First-principles data

Q: What does r2SCAN+U+rVV10 give for CoBa2O3I (space group #63)?
A: The average volume per atom is 21 Å³/atom.

Q: What does hybrid DFT (HSE06) give for InTlO2F2 (space group #22)?
A: The computed band gap is 1.8 eV.

Q: What does DFT (r2SCAN) give for CsBaPt2As2 (space group P-6m2)?
A: The average volume per atom is 28 Å³/atom.

Q: What does DFT (r2SCAN) give for CaHfF6 (space group Cmcm)?
A: The calculated density is 3.25 g/cc and the crystal binding energy relative to isolated atoms is 5.81 eV/atom.

Q: What does DFT (PBE) give for Zn4Ni3Sc12 (space group #146)?
A: The calculated density is 4.26 g/cc, the E_hull (compound itself excluded from the hull) is 72 meV/atom, the crystal binding energy relative to isolated atoms is 3.85 eV/atom and the total density of states (TDOS) at EF is 0.41 per eV per atom.

Task: estimate the DFT (PBEsol) result for AlPt4Si (space group #123).
Answer: calculated density 14.92 g/cc and total density of states (TDOS) at EF 0.14 per eV per atom

Q: What does DFT (PBE) give for RhFeSb (space group #216)?
A: The magnetic moment is 1.2 μB/atom.

Q: What does r2SCAN+rVV10 give for AuAgSe (space group #70)?
A: The calculated density is 9.45 g/cc, the E_hull (compound itself excluded from the hull) is 66 meV/atom and the crystal binding energy relative to isolated atoms is 3.27 eV/atom.

Q: What does DFT (r2SCAN) give for SnCdCo4Ti2 (space group #166)?
A: The magnetic moment is 0.0 μB/atom.

Q: What does DFT (r2SCAN) give for FeBaNaF5 (space group #139)?
A: The maximum on-site magnetic moment is 3.46 μ_B, the saturation magnetization is 0.00 T and the FM stabilisation energy against the most favourable competing order is -1 meV per magnetic atom.

Q: What does PET-OMat, on slabs that it relaxed and DFT didn't give for zinc-blende Ge0.5Si0.5?
A: The mean surface energy γ of the equilibrium morphology, with slab geometries optimised by an ML potential alone is 1.16 J m⁻², the A_hkl/A_total of the dominant {hkl} form in the Wulff construction (MLIP-only slab relaxation) is 42 %, the equilibrium crystal shape (ECS) flatness with MLFF-only slab relaxation is 1, the equilibrium morphology elongation from slabs optimized solely with a machine-learned force field is 1 and the Wulff particle sphericity Ψ (slabs relaxed by MLFF only) is 0.98.

As measured, MoCl2 (Cmce) has a density of 3.71 g/cm³ (given as specific gravity).
Q: What does r2SCAN+U+rVV10 give for MoCl2 (space group #12)?
A: The calculated density is 3.83 g/cc and the E_hull (compound itself excluded from the hull) is 140 meV/atom.

Q: What does DFT (PBE) give for Rh2LiSbO6 (space group #149)?
A: The formation enthalpy is -1.1 eV/atom.

Q: What does DFT (r2SCAN) give for Hf2NaN3 (space group #36)?
A: The calculated density is 7.41 g/cc and the crystal binding energy relative to isolated atoms is 6.20 eV/atom.

Q: What does r2SCAN+rVV10 give for KGdGeTe4 (space group P21)?
A: The computed band gap is 0.9 eV.

Q: What does r2SCANh give for KCdAu3C6N6 (space group #149)?
A: The formation enthalpy is 0.1 eV/atom.